First-principles data

We ran r2SCAN+rVV10 with HSE06 band edges on the tetragonal CuGaS2(110)/monoclinic Cu2SnS3(010) heterojunction and found that its hole barrier from the film into the substrate is -0.597 eV and its electron barrier from the substrate into the film is 0.984 eV.
When P42/mnm TiO2(100) on Pm-3m BaZrO3(100) is calculated with r2SCAN+rVV10 with HSE06 band edges, the hole barrier from the film into the substrate is -0.388 eV and the electron barrier from the substrate into the film is -1.69 eV.
We ran r2SCAN+rVV10 with HSE06 band edges on the SiO2(001) (P4_12_12)/chalcopyrite CuBS2(101) heterojunction and found that its hole barrier from the film into the substrate is -3.32 eV and its electron barrier from the substrate into the film is 1.50 eV.
We ran r2SCAN+rVV10 with HSE06 band edges on the tetragonal HfO2(001)/cubic SrTiO3(100) heterojunction and found that its hole barrier from the film into the substrate is -1.01 eV and its electron barrier from the substrate into the film is 1.96 eV.
When the trigonal BeF2(10-10)/monoclinic ScTaO4(010) heterojunction is calculated with r2SCAN+rVV10 with HSE06 band edges, the hole barrier from the film into the substrate is -2.36 eV and the electron barrier from the substrate into the film is 2.92 eV.
We ran r2SCAN+rVV10 with HSE06 band edges on the cubic SrTiO3(110)/orthorhombic La2TiO5(001) heterojunction and found that its hole barrier from the film into the substrate is 0.536 eV and its electron barrier from the substrate into the film is -1.22 eV.
We ran r2SCAN+rVV10 with HSE06 band edges on the hexagonal BeO(11-20)/rhombohedral RbLaSe2(10-14) heterojunction and found that its hole barrier from the film into the substrate is -3.26 eV and its electron barrier from the substrate into the film is 3.46 eV.
We ran r2SCAN+rVV10 with HSE06 band edges on P42/nmc ZrO2(001) on I4/mmm Ba2ZrS4(001) and found that its hole barrier from the film into the substrate is -2.26 eV and its electron barrier from the substrate into the film is 2.07 eV.
When the tetragonal Bi2O2Se(112)/cubic BN(110) heterojunction is calculated with r2SCAN+rVV10 with HSE06 band edges, the hole barrier from the film into the substrate is 2.74 eV and the electron barrier from the substrate into the film is -2.10 eV.
We ran r2SCAN+rVV10 with HSE06 band edges on the cubic YN(100)/rhombohedral MgCN2(01-12) heterojunction and found that its hole barrier from the film into the substrate is 2.14 eV and its electron barrier from the substrate into the film is -1.82 eV.
We ran r2SCAN+rVV10 with HSE06 band edges on the cubic Li2Te(111)/cubic ZnSe(111)A heterojunction, lattice match 2 and found that its hole barrier from the film into the substrate is -0.211 eV and its electron barrier from the substrate into the film is 0.367 eV.
We ran r2SCAN+rVV10 with HSE06 band edges on P21 HfZrO4(001) [ferroelectric hafnia (100)] on I41/a CaWO4(001) and found that its hole barrier from the film into the substrate is 0.303 eV and its electron barrier from the substrate into the film is 0.442 eV.